Computed values

crystal, space group, case, theory, result
Cr2O, Pbcn, on the lattice of Cr2N, OFR2, density of states within about 0.4 eV of the Fermi level 1.131 states/eV per atom
Cu2HgPbS3Se, P1, "P1 ordering, 50% unlike pairs", DFT (r2SCAN), density of states within about 0.4 eV of the Fermi level 0.382 states/eV per atom; energy relative to the Cm order 1.850 meV/atom
Ba6Re2N6O, R-3, +1.6% isotropic strain within the (0001) plane, BLYP, density of states within about 0.4 eV of the Fermi level 0.563 states/eV per atom; largest spin moment on one atom 0.000 μB
TiPdGe, Pnma, under 10 GPa pressure, DFT (r2SCAN), density of states within about 0.4 eV of the Fermi level 0.372 states/eV per atom